Simulation summary

Calculations on rhombohedral Fe1 Mg2 O6 Ta1 (space group R3, No. 146) with DFT (PBEsol) (remark: not the ground state) yield a largest spin moment on one atom of 3.815 μB. With HSE06 hybrid DFT, we obtain for a sheet of PtSn2V2Se10 (space group Cm) (1 layer) (remark: not the ground state) a largest spin moment on one atom of 1.839 μB.